DFT results

ωB97X-D3(BJ) run on the reactant complex of the gas-phase ligand exchange Cu(acac)2 + AlI3 → Cu(acac)I + Al(acac)I2, doublet; acac: acetylacetonate finished: Al–O distance (bond formed in the reaction) = 1.83 Å, Mayer bond order of the new Al–O bond made by the reaction = 0.65